Calculated properties

| formula | system | functional | remark | result |
|---|---|---|---|---|
| N₂O* → N₂* + O* on EtCp-precovered Ir(111) (1.9 EtCp/nm²) | simulation cell of 1.61 nm² in the surface plane | harmonic transition-state theory on r2SCAN+rVV10//rev-vdW-DF2 | the same calculation in rev-vdW-DF2 missed its lab check on clean surfaces' barriers; no saddle was found on the path | base-10 logarithm of the forward reaction rate constant in s⁻¹ at 200 °C 13.0; base-10 logarithm of the forward reaction rate constant in s⁻¹ at 300 °C 13.1; base-10 logarithm of the forward reaction rate constant in s⁻¹ at 400 °C 13.1; lg(k_rev/s⁻¹) at 300 °C, site-normalised, unit coverages -5.7; log₁₀ of the reaction probability per gas-surface collision at 300 °C, without blocking by the layer 0.0 |
| C₆H₆* → c-[CCHCHCHCHCH]* + H* step on the Rh(100) slab | - | harmonic transition-state theory on rev-vdW-DF2 | this method missed its lab check on barriers | base-10 logarithm of the forward reaction rate constant in s⁻¹ at 200 °C -0.2; base-10 logarithm of the forward reaction rate constant in s⁻¹ at 300 °C 2.1; base-10 logarithm of the forward reaction rate constant in s⁻¹ at 400 °C 3.8; lg(k_rev/s⁻¹) at 300 °C, site-normalised, unit coverages 8.8; log10 γ at 300 °C, γ = reaction probability per gas-surface collision 0.0 |
| reaction Mo(PhEt)2* → Mo(PhEt)* + PhEt* on Mo(111) | PhEt: ethylbenzene | harmonic transition-state theory on rev-vdW-DF2 | this method missed its lab check on barriers; an adsorbate's ring lies on the surface, and has nearly left its metal | base-10 logarithm of the forward reaction rate constant in s⁻¹ at 200 °C 11.0; base-10 logarithm of the forward reaction rate constant in s⁻¹ at 300 °C 11.3; base-10 logarithm of the forward reaction rate constant in s⁻¹ at 400 °C 11.5 |
| elementary step NiCl₂* → NiCl* + Cl* on NiSi(111) (Ni/Si termination, CH₃ precoverage 5.2 nm⁻²) | simulation cell of 1.16 nm² in the surface plane | harmonic transition-state theory on RPBE//rev-vdW-DF2 | the layer rearranges into a higher form than its reference, and a lower one may exist; it may split as it lands; the barrier may be too high, as the path starts above the reactants' lowest state | base-10 logarithm of the forward reaction rate constant in s⁻¹ at 200 °C 7.4; base-10 logarithm of the forward reaction rate constant in s⁻¹ at 300 °C 8.3; base-10 logarithm of the forward reaction rate constant in s⁻¹ at 400 °C 8.9 |
| HCOOH* → HCOO* + H* on Ru(101̄5) at a DMBD precoverage of 1.2 nm⁻² | 1.69 nm² cell, dmbd: 2,3-dimethylbutadiene | harmonic transition-state theory on r2SCAN+rVV10//rev-vdW-DF2 | the same calculation in rev-vdW-DF2 missed its lab check on clean surfaces' barriers; an adsorbed state may be short-lived | base-10 logarithm of the forward reaction rate constant in s⁻¹ at 200 °C 9.7; base-10 logarithm of the forward reaction rate constant in s⁻¹ at 300 °C 10.4; base-10 logarithm of the forward reaction rate constant in s⁻¹ at 400 °C 11.0 |
| surface dissociation step CH₃N* + * → CH₃* + N* on Al/Ru-terminated RuAl(110) | - | harmonic transition-state theory on optB88-vdW//rev-vdW-DF2 | the same calculation in rev-vdW-DF2 missed its lab check on barriers | base-10 logarithm of the forward reaction rate constant in s⁻¹ at 200 °C -2.4; base-10 logarithm of the forward reaction rate constant in s⁻¹ at 300 °C 0.3; base-10 logarithm of the forward reaction rate constant in s⁻¹ at 400 °C 2.2; lg(k_rev/s⁻¹) at 300 °C, site-normalised, unit coverages 0.8 |